DFT results

Within HISS, Ta₂Li₂SeS₃ (P3m1, #156) (+1.5% axial strain in the [1-100] direction) is found to have a calculated bandgap of 1.19 eV.
CaGeTe2 (P1) was studied in optB88-vdW, where its calculated bandgap equals 1.10 eV.
BiMg₂N (R-3m, #166) was studied in optB86b-vdW, where its calculated bandgap equals 0.00 eV.
AlGeTe₃ (P-31m, #162) was studied in DD-r²SCANH, where its calculated bandgap equals 1.79 eV.